compound, space group, case, theory, remark, result
triclinic CrPSe4, "P-1, #2", "neutral V_Se (site 2 of 4), supercell of 36 atoms", r2SCAN, -, net spin moment of the cell 18 μB; largest spin moment on one atom 3.072 μB
tetragonal Ir4Cu, "I4/m, #87", "(101) facet, 12.8 Å slab", LDA, doubtful: it includes the strain energy of another functional's geometry, surface energy 3.34 J/m2
VMo2S4, P-1, "Ti substituting for V, 1 in 4", r2SCAN, "doubtful: the cells may differ in a second way, such as a distortion that only some of them made, so their differences needn't come from the stated change", density of states within about 0.4 eV of the Fermi level 0.351 states/eV per atom
cubic Ga4Bi3Sb, "P-43m, #215", -, r2SCAN, -, density 6.838 g/cm³; mean distance to the nearest neighbour 2.705 Å; lattice constant a 6.296 Å; mean distance from Sb to its 4 nearest neighbours 2.684 Å; mean distance from Bi to its 4 nearest neighbours 2.740 Å
hexagonal Mg2Mo3O8, "P6_3mc, #186", "vanadium dopant on a Mo site, 1 in every 6 substituted", HSE06, "doubtful: the cells may differ in a second way, such as a distortion that only some of them made, so their differences needn't come from the stated change", calculated widest gap near the Fermi level 1.151 eV; calculated gap between filled and empty levels 1.151 eV
orthorhombic Ta5B2Ge, "Fmmm, #69", "Nb_Ta (4-fold site), 1 in every 20 substituted", HSE06, -, substitution energy -0.08 eV
monoclinic Sb2Te2Se3, "C2/m, #12", -, HSE06+D3(BJ), doubtful, hole mass (harmonic mean over directions) 0.517 m_e
Ca4SnP, P4/mmm, -, r2SCAN, -, formation energy -0.88 eV/atom
AgCuSb, P4/nmm, "(001) surface, 12.6 Å film", r2SCAN, -, surface energy 0.50 J/m2
Sc6BiO12, R-3, -, r2SCAN, -, lattice constant a 9.409 Å; lattice constant c 8.755 Å; density 4.978 g/cm³; mean distance to the nearest neighbour 2.066 Å; shortest distance between two atoms 2.058 Å
monoclinic Fe2Pt2Pd5, "C2/m, #12", "(010) facet, 5.7 Å slab", HSE06, "doubtful: the cells may be in different spin or electronic states, so their differences needn't come from the stated change", density of states within about 0.2 eV of the Fermi level 0.388 states/eV per atom; spin polarisation near the Fermi level -37.31 %; largest spin moment on one atom 3.845 μB
Mn3Co, Pm-3m, "Ir substituting for Co, 1 in 8", PBEsol, doubtful, density of states within about 0.4 eV of the Fermi level 1.387 states/eV per atom